Calculated properties

gaseous PtF, name: platinum monofluoride; r2SCAN-D4//ωB97X-D3(BJ) (remark: not checked against measurements); vertical electron affinity: 2.48 eV; adiabatic electron affinity: 2.53 eV
a free-standing (101) film of 8 cation layers cut from polar orthorhombic (Pca21) Hf0.5Zr0.5O2, polar axis c, Hf and Zr in alternate planes, with 2 H2O taken up on each face per 37 Å² cell; LDA on r2SCAN+rVV10 geometries (remark: the same calculation in r2SCAN+rVV10 missed its lab check; includes the effect of the field from its faces' net charge; it may have no barrier to the lower form; only metastable); energy change from the bare film (per H2O taken up, negative if favorable): -1.957 eV